Calculated properties

CaH5LiNiO6 (space group No. 1)
functional: a learned potential, which relaxed it where DFT didn't
volume, as a learned potential alone relaxes it: 7.95 Å³ per atom
formation energy, as a learned potential alone relaxes it: -1.471 eV per atom
energy above rivals, as a learned potential alone relaxes it: 99 meV per atom

Rb6Cu2F9 (space group Cm)
functional: PBE
density: 3.59 g/cm³
energy above competing phases: 60 meV/atom
cohesive energy: 3.58 eV/atom

Cl6CrRb2Sn (space group No. 87)
functional: r2SCAN+U+rVV10
net magnetic moment: 0.00 μB per atom

AgAu2I6In (space group No. 82)
functional: PBE
volume: 59.9 Å³ per atom

DyI6Li2Na (space group No. 5)
functional: r2SCAN+rVV10
volume: 36.5 Å³ per atom

As2PtSi2 (space group No. 9)
functional: r2SCAN+rVV10
bulk modulus: 124 GPa

MnO3Se (space group No. 62)
functional: r2SCAN+U fit to orders
magnon bandwidth by the fit to orders: 6 meV
Curie-Weiss temperature by the fit to orders: -55 K
magnon speed by the fit to orders: 2.1 km/s
mean-field Néel temperature by the fit to orders: 53 K
experiment: Curie-Weiss temperature = -80 K (orthorhombic, distorted perovskite type)

CaFeNbO6Sr (space group No. 216)
functional: r2SCAN+U
net magnetic moment: 0.00 μB per atom

BaO6Ta2 (space group No. 55)
functional: r2SCAN
density: 7.92 g/cm³
cohesive energy: 7.17 eV/atom
experiment: BaO6Ta2 (hexagonal, P6/mmm): density = 7.65 g/cm³ (experimental density)

F6KNaTh (space group No. 147)
functional: PBE
density: 4.79 g/cm³
energy above competing phases: -6 meV/atom
cohesive energy: 5.27 eV/atom
experiment: density = 4.985 g/cm³ (direct density measurement)

BN4PZn2 (space group No. 82)
functional: HSE06
theoretical least direct gap: 4.84 eV

Co3Mn3O12W2 (space group No. 1)
functional: r2SCAN+U
theoretical least direct gap: 2.08 eV

BBa3Fe7O15 (space group No. 146)
functional: r2SCAN
largest atomic moment: 3.81 μB
magnetisation: 0.16 T
lead of parallel spins over the best other order: -398 meV per magnetic atom

Tl3PS4 (space group Cmc21)
functional: r2SCAN+rVV10
density: 5.91 g/cm³
energy above competing phases: 42 meV/atom
cohesive energy: 3.33 eV/atom
experiment: Tl3PS4 (K3PS4 type, Pnma): density = 6.04 g/cm³ (X-ray density, X-ray diffraction)

As2La2MnSe (space group No. 59)
functional: r2SCAN
net magnetic moment: 0.00 μB per atom

orthorhombic perovskite AlO3Sc
functional: PBE
density: 4.18 g/cm³
energy above competing phases: 29 meV/atom
cohesive energy: 6.62 eV/atom
experiment: density = 4.28 g/cm³ (perovskite)